Computed values

Crystal	Symmetry	Case	experimental value	Theory	Remark	Result
ZrGeSiO6	P2	-	-	rigid-ion Morse (force field)	without LO-TO splitting	highest phonon wavenumber at q = 0 (without LO–TO splitting) 1073 cm⁻¹
HfSiO₄	Cmmm, orthorhombic	pressure: 4.5 GPa	-	DFT-PBEsol	-	computed minimum vertical band gap 1.818 eV
CsI	P63/mmc	at 1 GPa	CsI (cesium chloride, Pm-3m) at ambient pressure: bulk modulus 12.9 GPa (single crystal, from stiffness constants)	DFT-PBE	-	bulk elastic modulus 13 GPa
ordered In₀.₇₅Ga₀.₂₅N	P4̄3m, cubic	+3.6% equibiaxial strain in (110)	-	DFT-PBEsol	-	strain energy 30.38 meV atom⁻¹; average in-plane normal stress (+ tensile, − compressive) 9.303 GPa
KFeHf₂O₆	Amm2, orthorhombic	-	-	PBE+U	-	total magnetic moment per atom 0.50 Bohr magnetons per atom
NaLaHf₂O₆	Cmmm, orthorhombic	-	-	MACE-MPA-0 (machine-learned potential)	-	formation energy from the elements -3.41 eV atom⁻¹
HfTiAs₂Br₂	-	two-dimensional structure	-	LAK	doubtful	VBM depth below vacuum 5.36 eV
ZrTiNbN₃	Imm2, orthorhombic	-0.8% equibiaxial strain in (001)	-	DFT-PBE	-	electronic density of states near the Fermi level (within about 0.2 eV) 0.398 states/eV per atom; strain energy 2.320 meV atom⁻¹; average in-plane normal stress (+ tensile, − compressive) -4.202 GPa